First-principles data

vdW-DF3-opt2 predicts that InTi2Mo (P4/mmm) has a mean density of states in a window of roughly ±0.2 eV centred on EF of 0.734 states/eV per atom and a ⟨vF⟩ of 3.111 10⁵ m/s. r2SCAN predicts that rhombohedral GeIrSr2 (R3m) has a mean density of states in a window of roughly ±0.2 eV centred on EF of 0.801 states/eV per atom, a ⟨vF⟩ of 4.020 10⁵ m/s, a ħω_p (directional average) of 4.161 eV, a free-carrier plasma energy in the ab plane of 4.859 eV, a mean ρ0 × λ over crystal directions of 16.75 10⁻¹⁶ Ω m² and a product of resistivity and electron mean free path in the ab plane of 12.60 10⁻¹⁶ Ω m². PBEsol predicts that tetragonal CGe4Sn (I-4m2) (+1.5% biaxial strain in the (001) plane, other dimensions held) (remark: doubtful: the average over energy may be far from the value at the Fermi level itself, and can even change the other way) has a mean density of states in a window of roughly ±0.2 eV centred on EF of 0.252 states/eV per atom. HSE06 gives tetragonal Ta3W2 (I4/mmm) (on the lattice of Ta3Nb2) a mean density of states in a window of roughly ±0.2 eV centred on EF of 0.800 states/eV per atom.